DFT results

When the (111) surface of diamond-cubic Ge [Fd-3m] (9.8 Å film, hydrogen-capped) is calculated with PBE+D3(BJ) (remark: doubtful: it includes the strain energy of another functional's geometry), the γ (relative to bulk and molecular H2) is 0.432 J m⁻².

When an ordered Si0.5Ge0.5(10-10) slab [P63mc] (13.6 Å film, hydrogen-capped) is calculated with SevenNet-0 (machine-learned potential), the γ (relative to bulk and molecular H2) is 0.044 J m⁻².